DFT results

r2SCAN+rVV10 gives RaTiN2 (I-42d) a calculated density of 7.06 g cm⁻³, a ΔE vs. competing phases of 54 meV/atom and an atomization energy per atom of 5.46 eV atom⁻¹. r2SCAN+rVV10 gives Ni4Li2GeSi (#59) a calculated density of 6.84 g cm⁻³, a ΔE vs. competing phases of 5 meV/atom, an atomization energy per atom of 4.37 eV atom⁻¹ and a N(E_F) of 0.55 per eV per atom. r2SCAN predicts that TaLu3O7 (#2) has a calculated density of 9.72 g cm⁻³, a ΔE vs. competing phases of 8 meV/atom and an atomization energy per atom of 7.38 eV atom⁻¹. r2SCAN+rVV10 gives GaBe2Hg2CuTe6 (#5) a calculated density of 6.64 g cm⁻³, a ΔE vs. competing phases of 18 meV/atom and an atomization energy per atom of 2.92 eV atom⁻¹. r2SCAN+rVV10 predicts that InPtTe4 (#10) has a calculated density of 8.35 g cm⁻³, an atomization energy per atom of 3.48 eV atom⁻¹ and a N(E_F) of 0.319 per eV per atom. r2SCAN+rVV10 predicts that MoTaS (#129) has a calculated density of 10.36 g cm⁻³, a ΔE vs. competing phases of 181 meV/atom, an atomization energy per atom of 6.38 eV atom⁻¹ and a N(E_F) of 0.71 per eV per atom. r2SCAN gives akimotoite (MgSiO3) (R-3) a calculated density of 3.81 g cm⁻³, a ΔE vs. competing phases of 111 meV/atom and an atomization energy per atom of 5.92 eV atom⁻¹. Experimentally, it has a density of 3.81 g/cm³ (ilmenite type, from unit cell). r2SCAN gives KNaIn2S4 (R-3m) a calculated density of 3.89 g cm⁻³ and an atomization energy per atom of 3.43 eV atom⁻¹. r2SCAN+rVV10 gives HfBa2Se4 (#64) a calculated density of 5.93 g cm⁻³, a ΔE vs. competing phases of 38 meV/atom and an atomization energy per atom of 5.18 eV atom⁻¹. r2SCAN predicts that B3S4F (P3121) has a calculated density of 1.35 g cm⁻³, a ΔE vs. competing phases of 24 meV/atom and an atomization energy per atom of 4.80 eV atom⁻¹. r2SCAN predicts that Cu5Na (#191) has a calculated density of 6.66 g cm⁻³, a ΔE vs. competing phases of 93 meV/atom, an atomization energy per atom of 3.33 eV atom⁻¹ and a N(E_F) of 0.27 per eV per atom. r2SCAN gives EuBa26Ge12O3 (#87) a calculated density of 5.10 g cm⁻³, a ΔE vs. competing phases of 40 meV/atom and an atomization energy per atom of 3.55 eV atom⁻¹. r2SCAN predicts that CuTh2Nb3O12 (C2/c) has a calculated density of 7.03 g cm⁻³, a ΔE vs. competing phases of 56 meV/atom and an atomization energy per atom of 6.92 eV atom⁻¹. r2SCAN predicts that Zr3TeO8 (#2) has a calculated density of 5.90 g cm⁻³, a ΔE vs. competing phases of 45 meV/atom and an atomization energy per atom of 6.54 eV atom⁻¹. r2SCAN predicts that NiCo7Si16 (#225) has a calculated density of 5.08 g cm⁻³, a ΔE vs. competing phases of -1 meV/atom, an atomization energy per atom of 5.10 eV atom⁻¹ and a N(E_F) of 0.31 per eV per atom. r2SCAN+rVV10 predicts that Nb4GaS9 (#156) has a calculated density of 3.34 g cm⁻³, an atomization energy per atom of 5.12 eV atom⁻¹ and a N(E_F) of 0.523 per eV per atom. optB86b-vdW predicts that BiGeTe3 (#148) has a calculated density of 6.59 g cm⁻³ and a ΔE vs. competing phases of 9 meV/atom. r2SCAN predicts that Sr2Ni2GeP (Aem2) has a calculated density of 5.08 g cm⁻³, a ΔE vs. competing phases of 6 meV/atom, an atomization energy per atom of 4.13 eV atom⁻¹ and a N(E_F) of 0.56 per eV per atom. r2SCAN gives Zn2BeO3 (Imm2) a calculated density of 5.23 g cm⁻³, a ΔE vs. competing phases of 63 meV/atom and an atomization energy per atom of 4.54 eV atom⁻¹. r2SCAN gives Hf7Ta14CuC14 (R-3) (no spin) a calculated density of 13.94 g cm⁻³, an atomization energy per atom of 8.14 eV atom⁻¹ and a N(E_F) of 0.234 per eV per atom. r2SCAN gives Pt3TlO4 (#225) a calculated density of 12.48 g cm⁻³, a ΔE vs. competing phases of -32 meV/atom and an atomization energy per atom of 4.49 eV atom⁻¹. r2SCAN predicts that AlPd4Ca (#191) has a calculated density of 7.76 g cm⁻³, a ΔE vs. competing phases of 26 meV/atom, an atomization energy per atom of 4.43 eV atom⁻¹ and a N(E_F) of 0.37 per eV per atom. r2SCAN predicts that TaLaO4 (#15) has a calculated density of 7.69 g cm⁻³, a ΔE vs. competing phases of -50 meV/atom and an atomization energy per atom of 7.39 eV atom⁻¹. r2SCAN predicts that FeHfP (#62) has a calculated density of 10.80 g cm⁻³, a ΔE vs. competing phases of 34 meV/atom, an atomization energy per atom of 5.78 eV atom⁻¹ and a N(E_F) of 0.43 per eV per atom.